PdNi7 (Pmmm, orthorhombic), +1.5% biaxial (001) strain at constant perpendicular cell length by SevenNet-0 (machine-learned potential) => energy relative to the unstrained cell 7.711 meV/atom, mean in-plane stress, positive in tension 6.872 GPa
InGaN2 (P3m1, trigonal), +2% biaxial (0001) strain at constant perpendicular cell length by SevenNet-l3i5 (machine-learned potential) => energy relative to the unstrained cell 11.04 meV/atom, mean in-plane stress, positive in tension 6.098 GPa
W2MoN3 (Imm2), -1.2% biaxial strain in the (001) plane by SevenNet-0 (machine-learned potential) => energy relative to the unstrained cell 4.974 meV/atom, mean in-plane stress, positive in tension -6.422 GPa
GeSiO4 (Cmmm, orthorhombic), (001)-plane biaxial strain: -3% by DFT (PBE) => energy relative to the unstrained cell 21.29 meV/atom, mean in-plane stress, positive in tension -13.61 GPa
InGaAl2N4 (Pm, monoclinic), uniaxially strained by +1.5% along [100], zero transverse strain by PET-OMAD-S+D3(BJ) (machine-learned potential) => energy relative to the unstrained cell 2.746 meV/atom, uniaxial stress, positive in tension 4.990 GPa
SnSi3O8 (C2/m, monoclinic), +4.5% shear, axes [100] and [010] by MACE-MPA-0 (machine-learned potential) => energy relative to the unstrained cell 10.12 meV/atom, shear stress 7.905 GPa
MgZnSnO4 (Imma, orthorhombic), +3% biaxial (001) strain at constant perpendicular cell length by rigid-ion Morse (force field) => energy relative to the unstrained cell 20.10 meV/atom, mean in-plane stress, positive in tension 8.694 GPa
Fe4N (Pm-3m, cubic), uniaxial strain ∥ [001]: -0.5% by SevenNet-0 (machine-learned potential) => energy relative to the unstrained cell 0.293 meV/atom, uniaxial stress, positive in tension -1.867 GPa
GaAlP2 (P3m1), +1% uniaxial strain along [1-100] by GFN1-xTB (tight binding) => energy relative to the unstrained cell 0.695 meV/atom, uniaxial stress, positive in tension 1.022 GPa
Hf3ZrCN3 (Pm, monoclinic), uniaxial strain ∥ [100]: +0.8% by PET-OMAD-S (machine-learned potential) => energy relative to the unstrained cell 0.989 meV/atom, uniaxial stress, positive in tension 3.407 GPa
BaPtP (P2_13, cubic), uniaxially strained by +3% along [111], zero transverse strain by PET-OMAD-S (machine-learned potential) => energy relative to the unstrained cell 8.129 meV/atom, uniaxial stress, positive in tension 3.546 GPa
Li4PCl (R-3m, rhombohedral), (0001)-plane biaxial strain: +1% by MACE-MPA-0 (machine-learned potential) => energy relative to the unstrained cell 1.049 meV/atom, mean in-plane stress, positive in tension 0.858 GPa
CuNi2O3 (C2/m, monoclinic), uniaxial strain ∥ [001]: -0.8% by SevenNet-l3i5 (machine-learned potential) => energy relative to the unstrained cell 0.360 meV/atom, uniaxial stress, positive in tension -1.458 GPa
Ga3AlIn2N6 (P31m, trigonal), uniaxially strained by +3% along [1-100], zero transverse strain by PET-OMat-S+D3(BJ) (machine-learned potential) => energy relative to the unstrained cell 9.624 meV/atom, uniaxial stress, positive in tension 7.887 GPa
cubic AlN (F-43m, cubic), (110)-plane biaxial strain: -1.6% by MEAM (force field) => energy relative to the unstrained cell 5.131 meV/atom, mean in-plane stress, positive in tension -4.310 GPa
Mg2CdZn3O6 (Cm, monoclinic), uniaxial strain ∥ [001]: -2.25% by MACE-MPA-0+D3(BJ) (machine-learned potential) => energy relative to the unstrained cell 1.769 meV/atom, uniaxial stress, positive in tension -1.930 GPa
β-TaNO (P2_1/c, monoclinic), uniaxial strain ∥ [001]: -3.6% by DFT (PBE) => energy relative to the unstrained cell 18.00 meV/atom, uniaxial stress, positive in tension -14.06 GPa
In4S3Se3 (P2/m, monoclinic), +3% biaxial (001) strain at constant perpendicular cell length by SevenNet-0+D3(BJ) (machine-learned potential) => energy relative to the unstrained cell 15.32 meV/atom, mean in-plane stress, positive in tension 3.198 GPa
Ge3Sn (P-3m1, trigonal), +1.6% biaxial (0001) strain at constant perpendicular cell length by DFT (PBE) => energy relative to the unstrained cell 4.968 meV/atom, mean in-plane stress, positive in tension 1.902 GPa
Zr3HfO8 (Amm2, orthorhombic), uniaxial strain ∥ [100]: -3% by SevenNet-0 (machine-learned potential) => energy relative to the unstrained cell 6.601 meV/atom, uniaxial stress, positive in tension -6.102 GPa
Ba3WO6 (R-3, rhombohedral), +1.6% biaxial (0001) strain at constant perpendicular cell length by CHGNet 0.3.0 (machine-learned potential) => energy relative to the unstrained cell 4.532 meV/atom, mean in-plane stress, positive in tension 2.323 GPa
AlMoCo6 (P-6m2, hexagonal), (11-20)-plane biaxial strain: +0.8% by SevenNet-l3i5 (machine-learned potential) => energy relative to the unstrained cell 1.241 meV/atom, mean in-plane stress, positive in tension 2.187 GPa
InGa3O6 (Cm, monoclinic), (010)-plane biaxial strain: +1% by GFN1-xTB (tight binding) => energy relative to the unstrained cell 1.205 meV/atom, mean in-plane stress, positive in tension 1.514 GPa
MnFe2PdB2 (Cmm2, orthorhombic), +3% biaxial (100) strain at constant perpendicular cell length by DFT (PBEsol) (remark: doubtful) => energy relative to the unstrained cell 29.93 meV/atom
Hf3ZrN4 (Cmmm, orthorhombic), +1.5% biaxial (001) strain at constant perpendicular cell length by MACE-MPA-0 (machine-learned potential) => energy relative to the unstrained cell 9.673 meV/atom, mean in-plane stress, positive in tension 8.398 GPa
Ga2SbAs (P-4m2, tetragonal), (100)-plane biaxial strain: -1.5% by DFT (LDA) => energy relative to the unstrained cell 5.094 meV/atom, mean in-plane stress, positive in tension -2.126 GPa
BaSrRu2O6 (P4/mmm), +2% uniaxial strain along [110], other dimensions held by SevenNet-0 (machine-learned potential) => energy relative to the unstrained cell 3.319 meV/atom, uniaxial stress, positive in tension 4.038 GPa
cuprite-type Ag2O, +3.6% shear, axes [001] and [110] by DFT (PBEsol) => energy relative to the unstrained cell -0.251 meV/atom, shear stress -0.102 GPa
Ba4Ti3O10 (Cmce), +2.4% uniaxial strain along [010] by DFT (PBEsol) => energy relative to the unstrained cell 4.451 meV/atom, uniaxial stress, positive in tension 4.489 GPa
In6PAs4Sb (Pm, monoclinic), (001)-plane biaxial strain: -1% by DFT (PBE) => energy relative to the unstrained cell 1.948 meV/atom, mean in-plane stress, positive in tension -1.042 GPa
Ti2Cl3Br3, sheet, +1% biaxial strain in its plane by PET-OMat-S (machine-learned potential) => energy relative to the unstrained cell 0.594 meV/atom, mean in-plane stress, positive in tension 0.213 N/m
Zr2PtNiSn2 (R3m), +1.5% uniaxial strain along [1-100] by PET-MAD-S 1.6 (machine-learned potential) => energy relative to the unstrained cell 2.148 meV/atom, uniaxial stress, positive in tension 2.215 GPa